Computed values

- gas-phase reaction AsH3 + HF → AsH2F + H2: CCSD(T)//PBE0-D3(BJ) (remark: not checked against measurements; the barrier from the reactants' complex may be much higher) Δ‡H (one step, 298 K, from separated reactants) 243.0 kJ/mol
- the gas-phase reaction YI3 + H2O → YI2(OH) + HI: r2SCAN-D4//PBE0-D3(BJ) (remark: not checked against measurements; the saddle lies below the separated products; the reactants first form a complex; the barrier from the reactants' complex may be much higher) Δ‡H (one step, 298 K, from separated reactants) -24.3 kJ/mol